Calculated properties

Crystal & Space group & Case & Functional & Result \\
\hline
orthorhombic Mn1 N4 P1 Zn2 & Fmm2, orthorhombic & - & PBE0 & calculated gap between filled and empty levels 1.910 eV; largest spin moment on one atom 3.551 μB \\
Bi2 S2 Se1 & - & neutral vacancy on the Se sublattice in a sheet, 35-atom supercell & LDA & calculated gap between filled and empty levels 0.655 eV \\